Compound  Case  Functional  Remark  Result
O vacancy decorated with 2 H near the interface of amorphous SiO₂ on amorphous InGaZnO₄ (model no. 2)  1.7 Å into the amorphous SiO2 from interface 1  HSE  one site in one model; one charge is only metastable; the passivant doesn't stay bonded at the defect; includes a wider rearrangement of the stack; an unsure charge correction; its depth differs with its charge; this method missed its lab check  ε(+4/+3) − E_VBM, a-InGaZnO₄ 4.98 eV
defect complex of N_O and F near the interface of amorphous Al₂O₃ on amorphous InGaZnO₄  0.2 Å into the amorphous InGaZnO4 from interface 1  HISS  one site in one model; the glass itself may hold the carrier; includes a wider rearrangement of the stack; its depth differs with its charge; the same calculation in HSE06 missed its lab check  ε(+4/+1) − E_VBM, a-InGaZnO₄ 3.04 eV